Calculated properties

Task: estimate the GGA-PBEsol result for random substitution of aluminum by sulfur in tetragonal copper dialuminide (space group I4/mcm) (c = 6.2/100 per lattice site, or 9% relative to Al sites only) (remark: many defects may have changed form on relaxing).
Answer: density of states at the Fermi level 0.30 states/(eV atom)

Task: estimate the r2SCAN on PBEsol geometries result for randomly placed Zr atoms on Al sites in NiAl (space group Pm-3m) (2.8 per 100 lattice sites, or 6% of the Al sites).
Answer: density of states at the Fermi level 0.38 states/(eV atom)

Task: estimate the PBEsol on rescaled r2SCAN geometries result for a freestanding 0.45-nm-diameter nanowire oriented along the [111] direction of cubic triniobium aluminide (space group Pm-3n) (modeled as a periodic Al2Nb6 cell of 8 atoms) (remark: partly reconstructed from the ideal cut; functionals differ widely on its moments).
Answer: density of states at the Fermi level 0.548 states/(eV atom)

Task: estimate the GGA-PBEsol result for randomly placed Nb atoms on Ti sites in TiSi2 (space group Fddd) (11.9 per 100 lattice sites, or 36% of the Ti sites).
Answer: density of states at the Fermi level 0.19 states/(eV atom)

Task: estimate the GGA-PBEsol result for disorder due to antisite defects in cubic platinum dialuminide (space group Fm-3m) (S_LRO = 0.74, versus 1 for the ordered crystal and 0 for random site occupancy).
Answer: density of states at the Fermi level 0.38 states/(eV atom) and energy above the perfect crystal 0.204 eV/atom

Q: What does r2SCAN on PBEsol geometries give for amorphous solid Ru24Mo36N40 (melted and then quenched) (remark: a learned potential made the glass)?
A: The density of states at the Fermi level is 0.52 states/(eV atom).

Q: What does r2SCAN on PBEsol geometries give for a random distribution of interstitial carbon in tetragonal titanium trialuminide (space group I4/mmm) (D0₂₂-type, defect-to-lattice-site ratio 6.2:100)?
A: The density of states at the Fermi level is 0.31 states/(eV atom).

Task: estimate the r²SCAN result for a freestanding 0.63-nm-diameter nanowire oriented along the [001] direction of tetragonal diplatinum silicide (space group I4/mmm) (modeled as a periodic Pt8Si4 cell of 12 atoms).
Answer: density of states at the Fermi level 0.620 states/(eV atom)

Q: What does LDA on PBEsol geometries give for randomly located aluminum vacancy defects (V_Al) in cubic Al-Sc compound Al2Sc (space group Fd-3m) (c = 5.9/100 per lattice site, or 9% relative to Al sites only)?
A: The density of states at the Fermi level is 0.80 states/(eV atom).

Q: What does LDA on PBEsol geometries give for randomly placed F atoms on W sites in W (space group Im-3m) (6.0 per 100 lattice sites) (remark: many defects may have changed form on relaxing)?
A: The density of states at the Fermi level is 0.49 states/(eV atom).

Task: estimate the r2SCAN on PBEsol geometries result for random substitution of molybdenum by manganese in cubic molybdenum (space group Im-3m) (12.0 per 100 host sites, ferromagnetic initial configuration) (remark: from only two cells; this functional tends to overestimate metals' moments).
Answer: density of states at the Fermi level 0.60 states/(eV atom)

Task: estimate the r2SCAN on PBEsol geometries result for disorder due to antisite defects in cubic Sc-Al compound ScAl (space group Pm-3m) (long-range order parameter S = 0.00 (S = 1 fully ordered, S = 0 fully random), ferromagnetic starting moments) (remark: the lattice partly rebuilt itself on relaxing; a cell changed shape, which a film might not allow; this functional tends to overestimate metals' moments; relaxed without spin).
Answer: density of states at the Fermi level 0.74 states/(eV atom) and energy above the perfect crystal 0.203 eV/atom

Q: What does LDA on PBEsol geometries give for random substitution of cobalt by rhodium in cubic cobalt disilicide (space group Fm-3m) (c = 2.9/100 per lattice site, or 9% relative to Co sites only)?
A: The density of states at the Fermi level is 0.32 states/(eV atom).

Q: What does LDA on PBEsol geometries give for random substitution of aluminum by nickel in cubic trinickel aluminide (space group Pm-3m) (23% of Al sites or 5.8 defects per 100 total sites, initial magnetic moments parallel) (remark: any ferromagnetism of this host is weak, and may not be real)?
A: The density of states at the Fermi level is 1.3 states/(eV atom).

Q: What does GGA-PBEsol give for random substitution of rhodium by argon in cubic elemental rhodium (space group Fm-3m) (c = 5.8/100 per lattice site)?
A: The density of states at the Fermi level is 1.3 states/(eV atom).

Q: What does LDA on PBEsol geometries give for randomly placed Cu atoms on Al sites in Al (space group Fm-3m) (12.0 per 100 lattice sites)?
A: The density of states at the Fermi level is 0.38 states/(eV atom).